crystal & symmetry & system & functional & remark & result \\
\hline
Mg(Al0.75Rh0.25)2O4 & Fd-3m, no. 227 & disordered solid solution & DFT (r2SCAN) & - & mean nearest neighbour distances (Al–O) 1.92 Å; mean nearest neighbour distances (Rh–O) 2.04 Å \\
La2CrO6 & C2/c & (310) surface, ending in O over 4 O, from the bulk band edges & hybrid DFT (HSE06) & - & electron affinity 4.13 eV \\
brownmillerite-type Co2Sr2O5 & Ima2, no. 46 & neutral O vacancy, 8c position, (x, y, z) = (0.0, 0.75, 0.25), oxygen-rich environment & r2SCAN+U & - & formation energy 1.03 eV \\
WC-type MoN & P-6m2, no. 187 & dilute limit of Cu doping & DFT (r2SCAN) & it replaces Mo; with a chemical potential of 0.0 eV for the replaced atom & heat of solution from its element 0.56 eV \\